Formula, System, Theory, Remark, Log10 of the uptake rate on Si3N4 over that on SiO2 (250 °C), Log10 of the uptake rate on Si3N4 over that on SiO2 (350 °C)
amorphous Si3N4 with 4.3 NH2 and 4.3 NH per nm² versus amorphous SiO2 with 4.1 OH per nm², "initial uptake of dicarbonyl(methylcyclopentadienyl)(nitrosyl)molybdenum with no inhibitor, precursor at 10 Pa", transition-state theory on optB88-vdW//r²SCAN+rVV10 (no better than guessing on published processes), "r2SCAN+rVV10 missed its lab check on sticking probabilities; first steps on ideal surfaces, not a film's selectivity; one patch of a glass that a learned potential made; the slab has a lower form; this approach missed its lab check on selectivity", 1.0, 0.7